Computed values

crystal, symmetry, functional, remark, energy of mixing from RbHI2 and KHI2 in the I4/mcm structure [meV/atom]
KRbH2I4, #97, HISS, doubtful: it includes the strain energy of another functional's geometry, 1.852